{"compound": "WMoS2Te2", "space_group": "P2/m", "system": "sheet, 1 layer", "method": "r2SCAN+D3(BJ)", "theoretical band-gap energy [eV]": 1.2}
{"compound": "VPd5", "space_group": "Cmmm", "system": "(010) surface, 17.1 Å film", "method": "HISS", "remark": "doubtful: it includes the strain energy of another functional's geometry", "surface formation energy [J/m^2]": 1.3}
{"compound": "WCa3O6", "space_group": "R-3", "system": "tantalum-on-tungsten substitution (TaW) (site 1 of 2), 1/4 substitution", "method": "r2SCAN", "cell length a [Å]": 9.388, "cell parameter along the c axis [Å]": 11.01, "⟨d⟩ from the doped site to its 6 NNs [Å]": 1.988, "ΔV_atom/V_atom [%]": 0.978}
{"compound": "ZrTiWSi2", "space_group": "Cmmm", "method": "r2SCAN", "average distance from Zr to its 6 nearest neighbors [Å]": 2.724}
{"compound": "Mg2SeTe", "space_group": "R-3m", "system": "neutral Mg interstitial, 52-atom cell", "method": "mBEEF", "remark": "doubtful: the moment doesn't fit the electron count, so bands are partly filled on this k-mesh", "cell spin magnetic moment [μB]": 0.998, "maximum local spin moment [μB]": 0.028}
{"compound": "CaNiRuGe2", "space_group": "I-4m2", "system": "(100) surface, 4.0 Å film", "method": "optB86b-vdW", "vacuum work function [eV]": 4.4}
{"compound": "TiHf2SiC4", "space_group": "P3m1", "system": "tantalum-on-titanium substitution (TaTi), 1/4 substitution", "method": "BLYP", "remark": "doubtful: it includes the strain energy of another functional's geometry", "substitution energy [eV]": 0.4}
{"compound": "SnNiRhLaAs", "space_group": "P4/nmm", "system": "neutral boron in an interstitial position (B_i), calculated in a cell of 30 atoms", "method": "r2SCAN", "maximum atomic displacement in the host lattice [Å]": 0.501}
{"compound": "Mn6Co5Ge", "space_group": "Cmmm", "system": "(010) surface, 6.0 Å film", "method": "r2SCAN", "magnetic moment per atom [Bohr magnetons per atom]": 2.6}
{"compound": "GaScO3", "space_group": "P6_3cm", "method": "r2SCAN", "average volume per atom [Å^3/atom]": 11}
{"compound": "InAg2ScO4(10-10) surface", "space_group": "P-3m1", "system": "11.2 Å thick", "method": "HSE12s", "theoretical band-gap energy [eV]": 2.2}
{"compound": "Mg2Pt5AsP", "space_group": "P4mm", "method": "HSE03", "remark": "doubtful: it includes the strain energy of another functional's geometry", "enthalpy of mixing ΔH_mix from the P4/mmm end members Mg2Pt5P2 and Mg2Pt5As2 [meV/atom]": 3.14}
{"compound": "Y3NiIn2Ga3", "space_group": "P-62m", "method": "r2SCAN+rVV10", "DOS within ~0.2 eV of E_F [states/eV per atom]": 0.358}
{"compound": "Mo3W2S4Se6", "space_group": "Cm", "method": "r2SCAN+D3(BJ)", "average volume per atom [Å^3/atom]": 20}
{"compound": "Nb5Ba2O9", "space_group": "P4/mmm", "system": "cesium-on-barium substitution (CsBa), 1/4 substitution", "method": "PBEsol", "substitution energy [eV]": 2.3}
{"compound": "Al4Ir7RuTi4", "space_group": "C2/m", "system": "closely spaced dopants", "method": "HSE06", "remark": "doubtful: it includes the strain energy of another functional's geometry", "pair binding energy (negative = bound) [eV]": 0.104}